DFT results

DFT (r2SCAN) predicts that IrInSn [F4̄3m, #216] has a shear modulus of 37 GPa and a Young's modulus E of 101 GPa.

DFT (r2SCAN) predicts that ThRhSb [F-43m] has a shear modulus of 47 GPa and a Young's modulus E of 125 GPa.

DFT (r2SCAN) gives Li₂MgO₂ [Pbcn, #60] a shear modulus of 51.8 GPa and a Young's modulus E of 125 GPa.

DFT (r2SCAN) gives CeCo4B4-type YRh₄B₄ a shear modulus of 100.5 GPa and a Young's modulus E of 265 GPa.

DFT (r2SCAN) gives SrLaNi₄P₄ [P4/nmm, #129] a shear modulus of 47 GPa and a Young's modulus E of 121 GPa.

DFT (r2SCAN) predicts that LuYSc₂O₆ [Pmc2₁, #26] has a shear modulus of 88 GPa and a Young's modulus E of 228 GPa.

DFT (r2SCAN) gives filled skutterudite CeOs₄P₁₂ a shear modulus of 131 GPa and a Young's modulus E of 320 GPa.

DFT (r2SCAN) predicts that Eu₃Rh₈B₆ [Fmmm, #69] has a shear modulus of 96.5 GPa and a Young's modulus E of 246 GPa.

DFT (r2SCAN) gives Nb₃Re [Immm, #71] a shear modulus of 85.4 GPa and a Young's modulus E of 227 GPa.

DFT (r2SCAN) predicts that LiBeAs [P4/nmm] has a shear modulus of 38 GPa and a Young's modulus E of 92 GPa.

DFT (r2SCAN) predicts that RbSbO3 [Fd-3m] has a shear modulus of 81 GPa and a Young's modulus E of 201 GPa.